Simulation summary

PBE+D3(BJ) predicts that a neutral Va(Te) center in InSbSe2Te (R3m) (35 atoms per supercell, pure elements as reference) (remark: doubtful) has a defect formation energy of 1.41 eV. DFT-PBEsol gives a neutral Va(O) center (site 4 of 4) in ordered Sn0.5Ge0.25Si0.25O2 (Cmm2) (24 atoms per supercell, pure elements as reference) a defect formation energy of 3.89 eV. vdW-DF-cx gives a neutral Cd(i) center in ordered Cd0.25Hg0.75Se0.25Te0.75 (Pmm2) (32 atoms per supercell, pure elements as reference) (remark: doubtful: it includes the strain energy of another functional's geometry) a defect formation energy of 1.44 eV. DFT (LDA) gives a neutral Va(Te) center in zinc blende MgTe (32-atom host supercell, Mg-rich regime) a defect formation energy of 1.80 eV. DFT-PBEsol predicts that a neutral Va(Si) center (site 3 of 3) in ordered Ge0.7Si0.3 (Cm) (30-atom host supercell, Si-rich regime) has a defect formation energy of 2.47 eV. DFT-PBEsol gives a neutral Zr vacancy in ZrN (P63/mmc) (under +0.8% of biaxial strain in the (0001) plane, 36-atom cell, Zr-rich) a defect formation energy of 4.72 eV. DFT-PBEsol gives a neutral Va(Zn) center (site 2 of 4) in ordered Mg0.2Zn0.8O (R3m) (30 atoms per supercell, pure elements as reference) a defect formation energy of 5.55 eV. MACE-MPA-0 (machine-learned potential) gives a neutral Rb vacancy in RbKSn2O3 (R-3m) (under +1% of biaxial strain in the (0001) plane (on the ordered crystal's own axes), 28-atom cell, from the pure elements) a defect formation energy of 1.68 eV.